formula  space group  system  method  remark  result
the gas-phase dissociative ionization e⁻ + Mo(O2CH) → Mo + O2CH⁺ (rearranged) + 2 e⁻  -  -  B2GP-PLYP-D3(BJ)//ωB97X-D3(BJ)  not checked against measurements  thermodynamic energy threshold E_thr at 0 K 11.29 eV
AbA–BcB stacking of bilayer WSSe with its S-W-Se sheets in S-to-S contact  -  sites lettered from the bottom, anions in capitals  DFT-LDA  not checked against measurements  interlayer gap Δz between the interfacial atomic planes 2.890 angstrom; potential step ΔV (upper minus lower vacuum) -95.7 mV; interlayer shear mode frequency in the rigid-layer approximation 18.5 1/cm; interlayer breathing mode of rigid layers 28.4 1/cm; VB splitting at K (top two bands) 103 meV; V_top − V_bottom (mean electrostatic potential at each layer's atoms) -94.2 mV
interstitial H solute at the symmetric Σ5 (210) grain boundary with tilt axis [001] in CsCl-structure NiAl  -  1.36 solute atoms per nm²  LAK + Landauer transport  the same calculation in r2SCAN missed its lab check on pure metals' clean boundaries; may not be converged  added area-specific resistance vs. the undoped boundary 0.020 fΩ m²; specific resistance 0.871 fΩ m²; mean reflection coefficient for electrons 46.9 %; specific Landauer conductance (per unit area) 0.5385 ×10¹⁵ S/m²
amorphous phase of In-Ga-Zn-O with 2:1:3 cation stoichiometry  -  In atom (bonded to 5 O; 3.21 Å from the defect) at interstitial H (charge -1; as a hydroxyl; nearest metals Zn at 2.5 Å, Zn at 2.5 Å, Zn at 2.6 Å, In at 2.7 Å and In at 2.7 Å)  r2SCAN meta-GGA  such values missed their lab check, which had only other elements; a learned potential made the glass; metals trap two of the electrons, and in HSE06 such forms are almost never as stable as charge +1; includes a lasting rearrangement of the glass  nuclear quadrupole interaction constant C_Q(¹¹⁵In) 282 MHz; quadrupolar asymmetry parameter η_Q 0.50
B2 RuAl  -  Sc(Al)  DFT (PBEsol)  not checked against measurements  defect relaxation volume 5.6 Å³; biaxial strain coefficient of the formation energy, (001) plane, tensile strain positive -81 meV/%; strain coefficient of the formation energy for uniaxial stress along [100], tension positive -27 meV/%
the gas-phase reaction Ir(acac)(cod) → Ir(CH3)(cod) + CH3C(O)CHCO  -  acac: acetylacetonate, cod: 1,5-cyclooctadiene  ωB97M(2)//PBE0-D3(BJ)  not checked against measurements  reaction enthalpy at 298 K 325.3 kJ mol⁻¹
α-cristobalite SiO2(101) with 4.9 single silanols per nm²  -  etch step (*O)3SiBr + HF(g) + H2O(g) → (*O)2SiBrF + *OH + H2O(g) (HF breaking the Si-O back bond, with H2O as the proton's relay), 1.63 nm² cell  transition-state theory on RPBE//r2SCAN+rVV10  r2SCAN+rVV10 missed its lab check on barriers; the products lie above the transition state  base-10 logarithm of the first-order rate constant in s⁻¹ for reaction of the adsorbed reactant at 25 °C -15.1; base-10 logarithm of the first-order rate constant in s⁻¹ for reaction of the adsorbed reactant at 250 °C -3.4; base-10 logarithm of the first-order rate constant in s⁻¹ for reaction of the adsorbed reactant at 600 °C 2.8
reaction of the HF2⁻ anion with YF2(H2O)–OY(OH)2(H2O) (model compound for Y2O3) that cleaves the Y–O linkage in water  -  3 further explicit waters, etchant at 1 mol/L, a path on which the metal first binds the new group  ωB97M-V/SMD//B3LYP-D4  this method missed its lab check; the change with temperature is unreliable; rough, as its top isn't a saddle; the metal has fewer neighbors than in many solids, so may react far more easily than its film; the metal may hold too few waters; ωB97M-V's barriers on metals are below measured ones; forms with a further bridge, which can be much lower, were left out  ΔG‡(80 °C, largest rise from reactants or any earlier minimum) 40.2 kJ mol⁻¹; log10 of the per-bond transition state theory rate in s⁻¹ at 80 °C in 1 M etchant 6.9
Si  -  nearest-neighbor N(Si)–C(Si) pair, in its lowest form at each charge  r2SCAN meta-GGA  -  relaxation volume in charge state -1 with the Fermi level at the valence band maximum -37.7 Å³; ΔV_rel (q = -1, E_F = E_C) -34.9 Å³; sensitivity of the defect formation energy to biaxial tensile strain in the (001) plane, charge state -1, electron chemical potential at the VBM 289 meV/%; minimum ∂E_form/∂ε over orientations, uniaxial tension along [110] with lateral relaxation, charge state -1, Fermi level at E_v 34 meV/%; max. dE_f/dε over orientations (uniaxial stress ∥ [110], tensile ε > 0, q = -1, E_F = E_VBM) 237 meV/%
gaseous WOF  -  name: fluorooxotungsten  ωB97X-D3(BJ)  -  r(W-O) 1.692 angstrom; r(W-F) 1.901 angstrom; F–W–O valence angle 145 deg
HfO2 (polar orthorhombic Pca2₁) doped with Ba on 3.12% of the cation sublattice and charge-balanced by vacancies on 1.56% of O sites  -  (111) film at -3% biaxial strain, one quasi-random Hf31BaO63 cell, single domain, axis 1 the long one and 3 along the polarization as counted from fluorite  r2SCAN+rVV10  not checked against measurements  elastic stiffness constant C11 451 GPa; elastic stiffness constant C22 395 GPa; elastic stiffness constant C33 371 GPa; elastic stiffness constant C23 131 GPa; elastic stiffness constant C13 143 GPa; elastic stiffness constant C12 186 GPa
the reaction H2O* → OH* + H* on Si-terminated C54-TiSi2(111)  -  -  RPBE//rev-vdW-DF2  -  activation barrier relative to the adsorbed reactant 0.56 eV; saddle-point energy with respect to the gaseous reactant 0.61 eV
orthorhombic Ni5Al3  Cmmm  V(Ni), with the a axis shorter than b  r2SCAN meta-GGA  this method missed its lab check on diffusion in compounds  migration energy E_m (∥ c) 1.94 eV; defect formation energy plus migration barrier along the c axis, stoichiometric crystal at 300 °C 3.01 eV
GaN (wurtzite), Lu content 33.3% of cation sites  -  (0001) film at -3% biaxial strain, one quasi-random Ga32Lu16N48 cell  r2SCAN+rVV10  -  mean BEC of Ga perpendicular to c 2.67 e; mean Z*_∥(Ga), parallel to c 2.80 e; mean BEC of Lu perpendicular to c 2.90 e; mean Z*_∥(Lu), parallel to c 3.03 e; mean BEC of N perpendicular to c -2.75 e; mean Z*_∥(N), parallel to c -2.88 e
the gas-phase reaction [Li(NEt2)]2 → 2 Li(NEt2)  -  -  a collision-limit estimate on r2SCAN-D4//PBE0-D3(BJ)  not checked against measurements  upper limit of log10 k∞ (k∞ in s⁻¹) at 200 °C -3.9; upper limit of log10 k∞ (k∞ in s⁻¹) at 300 °C 0.0; upper limit of log10 k∞ (k∞ in s⁻¹) at 400 °C 2.8
SiHOH adsorbate on Mo(111)  -  -  optB88-vdW//rev-vdW-DF2  the same calculation in rev-vdW-DF2 missed its lab check  formation energy w.r.t. H2O(g) + SiH4(g) + H2(g) -2.87 eV